Simulation summary

When FeTi2Si2 (P4/mbm, tetragonal) (+1.5% (100) biaxial strain, out-of-plane dimension fixed) is calculated with r²SCAN, the magnetic moment is 0.38 μB per atom.
We ran r²SCAN on PtZnPb2O6 (R3, rhombohedral) (remark: doubtful: the gap is so narrow that the bands may be inverted) and found that its hole mass (harmonic mean over directions) is 1.571 m_e.
When Ba4Hg2AsP3 (P1, triclinic) (ordered P1 structure with 44% unlike-atom pairs) is calculated with r²SCAN, the formation energy is -1.01 eV per atom.
We ran GGA-PBEsol on PbSn4MgSe6 (P2/m, monoclinic) and found that its formation energy is -0.57 eV per atom.
When La2CCl2 (P-3m1, trigonal) is calculated with LDA+U (remark: doubtful: the gap is so narrow that the bands may be inverted), the hole mass (harmonic mean over directions) is 1.745 m_e.
We ran HSE06 on In2Ga2BAs5 (Cm, monoclinic) (uniaxially strained by +2% along [100]) and found that its lattice constant a is 13.51 Å, its lattice constant b is 3.970 Å, its lattice constant c is 9.857 Å, its density is 5.441 g/cm³, its mean distance to the nearest neighbour is 2.356 Å and its shortest distance from In to its first shell of neighbours is 2.576 Å.
We ran GGA-PBEsol on Nb5Ir7 (Pmm2, orthorhombic) (+3.6% (001) biaxial strain) and found that its volume is 16.0 Å³ per atom.
When Ga2BN2Sb (P3m1, trigonal) is calculated with PET-OMAD-S (machine-learned potential) (remark: doubtful: it includes the strain energy of another functional's geometry), the formation energy is -0.07 eV per atom.
We ran MACE-MPA-0 (machine-learned potential) on V5MnNi4 (P4/mmm, tetragonal) and found that its shear modulus (Hill average) is 45.35 GPa, its Young's modulus (Hill average) is 124.5 GPa, its elastic constant C11 is 283.9 GPa, its elastic constant C12 is 90.93 GPa, its elastic constant C13 is 124.4 GPa and its elastic constant C33 is 218.9 GPa.
We ran GGA-PBEsol on SrAg2S2 (I4/mmm, tetragonal) and found that its volume is 20.5 Å³ per atom.
We ran r²SCAN on Co4AuSn5 (P4/mmm, tetragonal) and found that its volume is 16.9 Å³ per atom.
We ran HSE06 on V6MnCo (Cmmm, orthorhombic) (+1.5% (010) biaxial strain) and found that its volume is 12.3 Å³ per atom.
We ran HSE06 on PdCN2 (P63/mmc, hexagonal) (remark: doubtful: a missing or small moment may come from starting with too little spin, or none) and found that its computed band gap is 0.00 eV.
We ran HSE06 on Sn2MnTe2F2 (P-4m2) and found that its volume is 23.9 Å³ per atom.
When La3ScPt4 (P4/mmm) (on the lattice of Ca3ScPt4) is calculated with GGA-PBEsol (remark: doubtful), the density of states within about 0.2 eV of the Fermi level is 0.701 states/eV per atom.
We ran GGA-PBEsol on thortveitite-type cobalt pyrophosphate (parallel spins) and found that its computed band gap is 0.00 eV.
When V5Ir4Pd (P4/mmm, tetragonal) is calculated with r²SCAN, the density of states within about 0.2 eV of the Fermi level is 1.021 states/eV per atom.
When NbAs2 (niobium diarsenide) (C2/m, monoclinic) (C2/m starting geometry) is calculated with r²SCAN, the bulk modulus is 135 GPa.
When WIrCoCu (F-43m, cubic) is calculated with r2SCAN-L, the magnetic moment is 0.28 μB per atom.
When MgCd2Zn2O5 (I-4m2, tetragonal) (-1.6% (001) biaxial strain) is calculated with GGA-PBEsol, the median energy of the optical transitions is 3.987 eV, the energy relative to the unstrained cell is 1.729 meV/atom and the mean in-plane stress, positive in tension is -1.310 GPa.
When Mg4Zn3O7 (R3m, rhombohedral) (-1.5% (11-20) biaxial strain) is calculated with rigid-ion Morse (force field), the energy relative to the unstrained cell is 4.839 meV/atom and the mean in-plane stress, positive in tension is -5.659 GPa.
When Ga7AlTeSe7 (P3m1, trigonal) is calculated with LDA, the electron effective mass is 0.12 electron masses.
We ran r²SCAN on In6PAs2Sb3 (P1, triclinic) and found that its density is 5.463 g/cm³, its mean distance to the nearest neighbour is 2.669 Å, its lattice constant a is 4.451 Å, its lattice constant b is 7.724 Å, its lattice constant c is 11.79 Å and its mean distance from the In site to its 4 nearest neighbours is 2.732 Å.
When V8CrMo3 (C2/m, monoclinic) (+1% (100) biaxial strain) is calculated with HSE06, the volume is 13.6 Å³ per atom.